DFT results

- O atom in an interstitial site of the asymmetric 70° (10 -6 -4 1)/(8 -6 -2 -9) GB in hcp Ru, site ranked 85 of 137 from the most stable by a learned potential, 0.99 solute atoms per nm²: DFT (r2SCAN) shortest O-Ru distance 1.92 Å, Bader charge of the O solute -0.98 e, Voronoi volume of the O solute 10.3 Å³